Crystal	Symmetry	Method	Bader partial charge averaged over Cs sites [e]	Bader partial charge averaged over Cu sites [e]	Bader partial charge averaged over Pa sites [e]	Bader partial charge averaged over Se sites [e]
CsCuPaSe$_{3}$	Cmcm	r2SCAN+rVV10	0.80	0.33	2.07	-1.07